Calculated properties

We ran binary-encounter-Bethe (BEB) theory on Hartree-Fock orbitals with an ωB97M-V threshold on gaseous GeEt3Cl (name: chlorotriethylgermane) (remark: not checked against measurements) and found that its total electron-impact ionization cross section at 10 eV is 0.0906 Å², its total electron-impact ionization cross section at 12 eV is 0.713 Å², its total electron-impact ionization cross section at 15 eV is 2.81 Å², its total electron-impact ionization cross section at 20 eV is 8.05 Å², its total electron-impact ionization cross section at 30 eV is 15.7 Å² and its total electron-impact ionization cross section at 50 eV is 21.9 Å². When Ti(CH3CH(CH3)O)4 adsorbed on N/Ti-terminated TiN(100) is calculated with RPBE//rev-vdW-DF2 (remark: the same calculation in rev-vdW-DF2 missed its lab check), the surface binding energy of the adsorbate, Eb (negative if bound) is -0.33 eV and the formation energy w.r.t. Ti(s) + CH4(g) + H2O(g) + H2(g) is 6.43 eV. We ran DD-r2SCAN on a vacancy of O next to interstitial H in alpha-quartz GeO2 in P3121 (in its lowest form at each charge) (remark: not checked against measurements) and found that its (+1/-1) level relative to the valence band maximum is 6.03 eV, its ∂(ε(+1/-1) − E_VBM)/∂P is -5 meV/GPa and its linear pressure coefficient of E_CBM − ε(+1/-1) is 53 meV/GPa. When the gas-phase dissociative ionization e⁻ + Sc(OMe) → Sc⁺ + OCH3 + 2 e⁻ is calculated with CCSD(T)//ωB97X-D3(BJ) (remark: not checked against measurements; spin-contaminated), the minimum energy thermochemically required for the reaction at 0 K is 11.32 eV. When the point defect Al_i in alpha-aluminum oxide (charge +2, spin 1/2, about C3 symmetry, nucleus: O with 4 Al at 1.77 to 2.11 Å, 1.77 Å from the atom with the most spin, mean of 3 alike) is calculated with HSE06 (remark: this charge is never the stable one), the a_iso(¹⁷O) is -16.3 MHz, the ¹⁷O anisotropic HFCC A_aniso (A∥ = A_iso + 2A_aniso) is -2.40 MHz, the ¹⁷O quadrupole coupling constant is 2.81 MHz, the asymmetry parameter η is 0.43, the atomic spin population (Voronoi partitioning) is 0.013 electrons and the s contribution to the site's PAW-sphere spin magnetisation is 0.002 electrons. When polar orthorhombic (Pca21) Hf0.5Zr0.5O2 with La on 6.25% of the cation sites and compensating vacancies on 1.56% of the O sites (stress-free, one quasi-random Hf15Zr15La2O63 cell) is calculated with r2SCAN+rVV10 (remark: not checked against measurements), the average high-frequency dielectric constant ε∞ is 4.86. When the V_O–H_i complex in β-gallium(III) oxide in C2/m, no. 12 (3-fold Ga-coordinated O site, mean distance 1.91 Å, total magnetic moment 1 μB for q = +2 and 0 μB for q = +1, metastable configuration for q = +1) is calculated with HSE06 (remark: one charge is never the lowest (negative U); the pair isn't bound at some charges; such values missed their lab check), the structural relaxation energy of the q = +2 state from the atomic positions of the q = +1 state is 1.31 eV, the Huang–Rhys S of the final charge state +2 after a vertical transition at the geometry of charge state +1 is 44, the ħω_eff, charge state q = +2, along the +2/+1 configuration coordinate is 25 meV, the structural relaxation energy of the q = +1 state from the atomic positions of the q = +2 state is 1.23 eV, the Huang–Rhys S of the final charge state +1 after a vertical transition at the geometry of charge state +2 is 41 and the ħω_eff, charge state q = +1, along the +2/+1 configuration coordinate is 25 meV. When a surface Co atom (bonded to H and 9 Co, and to S of the adsorbate; 0.1 Å above the adsorbate-free surface's top heavy atom) beside reacted PhSH (split into C6H5S (on Co) and H (on Co)) on bare Co(0001) (coverage 1.19 per nm²) is calculated with r2SCAN ΔSCF on r2SCAN+rVV10 geometries (remark: its lab check passed, but had no case like this; other products may be lower; about the mean of a spin-split line), the Co 2p3/2 BE shift from the substrate signal is -0.08 eV, the initial-state part of BE(Co 2p3/2) − BE(substrate Co 2p3/2) is -0.13 eV and the final-state contribution to the Co 2p3/2 core-level shift relative to the substrate peak is 0.05 eV. We ran RPBE + transition-state theory with r2SCAN vibrations on orthorhombic lutetium monosilicide (LuSi) in Cmcm, no. 63 (0.2 at% Lu above stoichiometry) (remark: the same calculation in r2SCAN missed its lab check on diffusion in compounds; a lower path may exist) and found that its activation energy for net-transport (non-tracer) diffusion of whole formula units along the c axis at 300 °C is 2.05 eV, its lg(D∥c/(cm²/s)) for net, non-tracer transport of complete formula units, T = 100 °C is -31.9, its lg(D∥c/(cm²/s)) for net, non-tracer transport of complete formula units, T = 300 °C is -22.1 and its lg(D∥c/(cm²/s)) for net, non-tracer transport of complete formula units, T = 400 °C is -19.5. When OH on NiAl(110) with mixed Al/Ni termination (supercell area of 0.94 nm²) is calculated with rev-vdW-DF2 (remark: not checked against measurements; lies above a mixture of thinner and denser layers in rev-vdW-DF2), the average formation energy per adsorbed species at 4.3 per square nanometre, relative to H2O and H2 in the gas phase is -0.85 eV, the average formation energy per adsorbed species at 6.4 per square nanometre, relative to H2O and H2 in the gas phase is -0.84 eV and the average formation energy per adsorbed species at 8.5 per square nanometre, relative to H2O and H2 in the gas phase is -0.86 eV. When gaseous TaH5 (name: tantalum pentahydride) is calculated with r2SCAN-D4//ωB97X-D3(BJ) (remark: not checked against measurements), the vertical ionisation energy (VIE) is 10.73 eV, the adiabatic ionization potential with rearrangement of the cation is 8.49 eV, the EA (vertical) is 1.10 eV, the EA_ad is 1.33 eV and the vertical detachment energy of the anion is 1.63 eV. When gaseous Cr(PF3) (name: (trifluorophosphine)chromium) is calculated with ωB97M-V without VV10//ωB97X-D3(BJ) (remark: not checked against measurements), the isotropic static electronic polarizability is 16.6 Å³. We ran r2SCAN on zinc interstitial in amorphous Si4O5N2 (charge state 0, averaged over cells) (remark: a learned potential made the glass) and found that its Q_Bader(Zn) at the saddle point of the migration path is 0.15 e, its M_tot (migration transition state) is 0 Bohr magnetons, its NN distance of Zn (migration transition state, TS) is 2.54 angstrom and its deformation energy of the glass at the diffusion transition state is 0.38 eV. We ran HSE06 on r2SCAN geometries on an H atom (neighbours In at 1.83 Å (which has 5 O), In at 2.01 Å (5 O); nearest O at 2.30 and 2.54 Å) at interstitial H (charge -1; as H on metal; nearest metals In at 1.8 Å, In at 2.0 Å, In at 2.9 Å, In at 3.0 Å and Ga at 3.0 Å) in amorphous 4:1:1 indium-gallium-zinc oxide (remark: such values missed their lab check, which had only other elements; a learned potential made the glass; usually not the lowest form at this charge) and found that its ²H quadrupolar coupling constant (C_Q) is 0.043 MHz and its electric field gradient asymmetry parameter is 0.51. When HfO2 (polar orthorhombic Pca2₁) doped with Eu on 6.25% of the cation sublattice and charge-balanced by vacancies on 1.56% of O sites (unstressed, disorder represented by a single Hf30Eu2O63 quasirandom cell) is calculated with LDA (remark: not checked against measurements), the average high-frequency dielectric constant ε∞ is 5.11. We ran transition-state theory on rev-vdW-DF2//r2SCAN+rVV10 on the reaction O-H* + Ru(PhEt)(Et-chd) → O-Ru(PhEt)(Et-chd·H)* (Ru(PhEt)(Et-chd) = (1-ethyl-1,4-cyclohexadiene)(ethylbenzene)ruthenium) at a full inhibitor layer of bis(dimethylamino)dimethylsilane (bound by SiMe2(NMe2)2 + H* → SiC4H12N* + C2H7N; 0.7 per nm²) on methylated amorphous SiO2 (a model of SiOCH), with 2.8 Si-CH3 and 1.4 OH per nm² (1.45 nm² cell, gas at 10 Pa) (remark: not checked against measurements; one patch of a glass that a learned potential made; the slab may have a lower form; with estimated vibrations) and found that its Arrhenius activation energy of the reaction from the adsorbed state at 250 °C is 1.85 eV, its log10 k_fwd (k_fwd in s⁻¹, adsorbed reactant) at 250 °C is -5.2, its log10(k_rev/s⁻¹) at 250 °C is 2.8 and its log10(r_fwd / s⁻¹) per site at 250 °C, reverse reaction neglected is -15.0.